First-principles data

r²SCAN run on Si3Ge (P-4m2) with N on 1.04% of the Si sites (3.8×10²⁰ cm⁻³), ordered alloy, periodic array of neutral dopants, site beside 4 Si, at the undoped r2SCAN lattice, site symmetry m, no spin-orbit coupling (remark: not checked against measurements; another form is close in energy, and other methods may prefer it) finished: total spin moment per impurity = 1 μB, N local moment = 0.06 μB, contribution of N's neighbours to the magnetic moment = 0.24 μB
rev-vdW-DF2 run on iridium substituting for a single rhodium atom 3.3 Å beneath the silicon-terminated (011) surface of RhSi in the MnP structure, b < a < c setting finished: height of the iridium atom over the uppermost atoms of the pristine surface = -3.32 Å, off-site displacement of Ir = 0.01 Å, minimum Ir–Si interatomic distance = 2.40 Å, minimum Ir–Rh interatomic distance = 2.85 Å, partial charge on Ir from Bader analysis = -1.22 e, max. host atom displacement = 0.02 Å